Compound & Case & Method & Remark & Result \\
\hline
SiOH(ads) on Ru(10$\bar{1}$1) & - & RPBE//rev-vdW-DF2 & the same calculation in rev-vdW-DF2 missed its lab check & formation energy w.r.t. H$_2$O(g) + SiH$_4$(g) + H$_2$(g) -2.67 eV \\
one extra H2O molecule (intact or dissociated into two OH groups) in a-InGaZnO$_4$ (cooling rate 270 K/ps) & at a site beside a void where it rests at charge 0 as two hydroxyls, with O bonded to Ga at 1.88 Å, In at 2.14 Å, and O bonded to Ga at 1.90 Å, In at 2.24 Å, Fermi level at the conduction band minimum, against water vapour & r2SCAN meta-GGA & a learned potential made the glass; not checked against measurements, and a related check on crystals missed; without dispersion; one site in one model; includes a lasting rearrangement of the glass & formation energy of the defect in the 0 charge state -1.48 eV \\
AlO(ads) on Mo(321) & - & rev-vdW-DF2 & this method missed its lab check & formation energy (reference species: Al(s), H$_2$O(g), H$_2$(g)) -3.24 eV \\
cyclo[C(CH3)(O)CHCHCHCH] adsorbed on Rh(211) & - & RPBE//rev-vdW-DF2 & the same calculation in rev-vdW-DF2 missed its lab check & formation energy w.r.t. CH$_4$(g) + H$_2$O(g) + H$_2$(g) 7.45 eV \\
Al(hfac) adsorbed on Ir(111) & hfac: hexafluoroacetylacetonate & rev-vdW-DF2 & this method missed its lab check & formation energy E$_f$ with respect to solid aluminum and gaseous H$_2$O, CH$_4$, HF and H$_2$ 6.01 eV \\
BBB on Ni/Si-terminated NiSi(111) & - & r²SCAN+rVV10//rev-vdW-DF2 & the same calculation in rev-vdW-DF2 missed its lab check; the surface itself rearranges & ΔE$_f$ [BH$_3$(g)/H$_2$(g) reference] -2.13 eV \\
Ti(CH3CH(CH3)O)3(CH3C(CH3)O) adsorbed on Si/Ti-terminated C54-TiSi2(131) (axes a < b < c) & - & optB88-vdW//rev-vdW-DF2 & the same calculation in rev-vdW-DF2 missed its lab check & formation energy referenced to solid Ti and gas-phase CH$_4$, H$_2$O and H$_2$ 0.27 eV \\
Ru(CH3C(O)CC(CH3)O)(acac)2 adsorbed on Ru/Si-terminated CsCl-type RuSi(110) & acac: acetylacetonate & rev-vdW-DF2 & this method missed its lab check & formation energy referenced to solid Ru and gas-phase CH$_4$, H$_2$O and H$_2$ 14.83 eV \\
SiFCH$_3$ adsorbed on Si-terminated PtSi(011) (axes b < a < c) & - & r²SCAN+rVV10//rev-vdW-DF2 & the same calculation in rev-vdW-DF2 missed its lab check & reaction energy of formation from gaseous CH$_4$, SiH$_4$, HF and H$_2$ -1.70 eV \\
interstitial H near the SiO$_2$/Si(111) interface & 9.0 Å into the Si from interface 2, bonded to 2 Si at charge +1, bonded to 1 Si at charge -1, Fermi level at the VBM of Si, against H2 molecules & HISS & one site in one model; not checked against measurements & formation energy, charge state +1 0.70 eV; formation energy, charge state 0 1.94 eV; formation energy, charge state -1 2.86 eV \\
CH$_3$C(CH$_2$)NCCHN on Al/Co-terminated CoAl(110) & - & RPBE//rev-vdW-DF2 & the same calculation in rev-vdW-DF2 missed its lab check & formation energy w.r.t. CH$_4$(g) + NH$_3$(g) + H$_2$(g) 7.82 eV \\
near-interfacial H_i defect in an a-Al$_2$O$_3$/a-In$_3$GaZn$_2$O$_8$ stack & 0.5 Å deep in amorphous Al$_2$O$_3$ measured from interface 2, site bonded to 1 O for charge +1 and to 1 In + 1 Zn for charge -1, Fermi level at the VBM of amorphous In$_3$GaZn$_2$O$_8$, H$_2$ molecules as reservoir & HSE06 hybrid DFT & one site in one model; its depth differs with its charge; not checked against measurements & formation energy, charge state +1 -3.12 eV \\